{"compound": "m-HfO₂", "system": "strontium–copper defect pair (Sr(Hf)–Cuᵢ), charge +2, spin 1/2, about C1 symmetry, nucleus: O with 1 O at 2.09 Å and 4 Hf at 2.15 to 2.45 Å, 2.09 Å from the atom with the most spin", "method": "r²SCAN on HSE06 geometries", "remark": "in a test radical the isotropic part was over 25% off the all-electron value", "¹⁷O Fermi contact term [MHz]": -91.3, "¹⁷O dipolar hyperfine coupling T (A∥ = a_iso + 2T) [MHz]": -64.6}
{"compound": "ordered Hf₀.₅Zr₀.₅O₂", "space_group": "Pc, No. 7", "system": "yttrium-for-zirconium substitution, polar orthorhombic phase, Hf and Zr in alternate (001) planes, charge 0, spin 1/2, about C1 symmetry, nucleus: O with 2 Hf at 2.11 to 2.16 Å, 1 Y at 2.38 Å and 1 O at 2.39 Å, with the most spin", "method": "HSE06", "remark": "a lower, rearranged state exists", "¹⁷O Fermi contact term [MHz]": -49.5, "¹⁷O dipolar hyperfine coupling T (A∥ = a_iso + 2T) [MHz]": -102, "e²qQ/h for ¹⁷O [MHz]": -11.2, "EFG asymmetry (Vxx − Vyy)/Vzz": 0.13, "net spin within the atom's Voronoi cell [electrons]": 0.660, "net s-electron spin within the atom's projector augmented-wave sphere [electrons]": 0.011}
{"compound": "corundum (Al₂O₃)", "system": "yttrium–zinc defect pair (Y(Al)–Zn(Al)), charge +2, spin 3/2, about C1 symmetry, nucleus: O with 4 Al at 1.88 to 2.04 Å, 2.45 Å from the atom with the most spin", "method": "r²SCAN on HSE06 geometries", "remark": "the ground state is unsure; in a test radical the isotropic part was over 25% off the all-electron value", "¹⁷O Fermi contact term [MHz]": -9.02, "¹⁷O dipolar hyperfine coupling T (A∥ = a_iso + 2T) [MHz]": -9.04}
{"compound": "monoclinic ZrO₂", "space_group": "P2₁/c, No. 14", "system": "gallium–vacancy defect pair (Ga(Zr)–V(O)), charge +2, spin 1/2, on the O site with 3 Zr at a mean 2.09 Å, about C1 symmetry, nucleus: O with 1 Ga at 1.97 Å and 2 Zr at 2.18 to 2.68 Å, with the most spin", "method": "r²SCAN on HSE06 geometries", "remark": "in a test radical the isotropic part was over 25% off the all-electron value", "¹⁷O Fermi contact term [MHz]": -97.6, "¹⁷O dipolar hyperfine coupling T (A∥ = a_iso + 2T) [MHz]": -117}
{"compound": "β-Ga₂O₃", "space_group": "C2/m, No. 12", "system": "nitrogen–gallium defect pair (N(O)–Gaᵢ), charge +1, spin 1/2, on the O site with 3 Ga at a mean 1.87 Å, about Cs symmetry, nucleus: O with 3 Ga at 1.83 to 1.85 Å, 1.85 Å from the atom with the most spin", "method": "PBEsol on HSE06 geometries", "remark": "this charge is never the stable one", "¹⁷O Fermi contact term [MHz]": -84.7, "¹⁷O dipolar hyperfine coupling T (A∥ = a_iso + 2T) [MHz]": -6.71, "e²qQ/h for ¹⁷O [MHz]": 5.83, "net spin within the atom's Voronoi cell [electrons]": 0.054}